| formula | symmetry | case | functional | result |
|---|---|---|---|---|
| Si3 Ti5 | P6₃/mcm, hexagonal | Ag-for-Si substitution | r2SCAN | magnetic moment of Ag 0.0 μB; relaxation volume 5.8 Å³; shortest Ag-Ti distance 2.65 Å; shortest Ag-Si distance 2.97 Å |
| Ni | Fm3̄m, cubic | Ag impurity on the (111) surface, unreconstructed vicinal (332) surface, close-packed B-type steps (triangular microfacet), terrace width 11.3 Å, Ag adatom in an fcc hollow site on the terrace, one per 7.3 Å of step length | r2SCAN+rVV10 on rescaled PBEsol geometries | magnetic moment of Ag 0.0 μB |
| Ti2N | P42/mnm | Ag migration by the interstitial mechanism | r2SCAN | magnetic moment of Ag (in the lowest state) 0.0 μB; relaxation volume (in the lowest state) 15.5 Å³; shortest Ag-Ti distance (in the lowest state) 2.36 Å; shortest Ag-N distance (in the lowest state) 2.65 Å |